compound, system, theory, remark, result
the reaction Co(CH3N(CH3)CH2CHN(CH3)CH3)Cl* → Co(CH3N(CH3)CH2CHN(CH3)CH3)* + Cl* on Co(0001), -, optB88-vdW//rev-vdW-DF2, the same calculation in rev-vdW-DF2 missed its lab check, activation barrier from the adsorbed reactant 0.12 eV
reaction Ru(PhEt)(chd)* → Ru(chd)* + PhEt* on Ru(10-15), "PhEt: ethylbenzene, chd: 1,3-cyclohexadiene", RPBE//rev-vdW-DF2, "a bond is so stretched that an adsorbate may be little more than its pieces; the barrier may be too low, as DFT didn't follow the whole path", activation barrier from the adsorbed reactant 0.07 eV
cleavage of surface-bound AlCl into adsorbed Al and Cl atoms on the Al-terminated (110) facet of Al3Ti, -, RPBE//rev-vdW-DF2, -, activation barrier from the adsorbed reactant 0.73 eV; energy of the transition state relative to the gas-phase reactant -1.05 eV
N(CH3)2 transfer from adsorbed Zn(N(CH3)2) to the W(110) surface leaving a bare Zn adatom, -, rev-vdW-DF2, this method missed its lab check, activation barrier from the adsorbed reactant 0.06 eV
scission of chemisorbed CHNH2 into adsorbed CNH2 and adsorbed H on CsCl-type RuSi(110) with Ru/Si termination, -, RPBE//rev-vdW-DF2, -, activation barrier from the adsorbed reactant 0.81 eV
dissociation of adsorbed N2 into 2 adsorbed N atoms on Ir(211), -, RPBE//rev-vdW-DF2, a much lower path may exist, activation barrier from the adsorbed reactant 2.02 eV; energy of the transition state relative to the gas-phase reactant 1.40 eV
"CH2CHCH2* → CH2CHCH* + H* step on the Si-terminated RhSi(011) slab (MnP prototype, axes b < a < c)", -, optB88-vdW//rev-vdW-DF2, the same calculation in rev-vdW-DF2 missed its lab check, activation barrier from the adsorbed reactant 0.97 eV
"C–O bond cleavage in chemisorbed CO, leaving C and O adatoms on Mo(321)", -, r2SCAN+rVV10//rev-vdW-DF2, the same calculation in rev-vdW-DF2 missed its lab check, activation barrier from the adsorbed reactant 0.56 eV; energy of the transition state relative to the gas-phase reactant -1.86 eV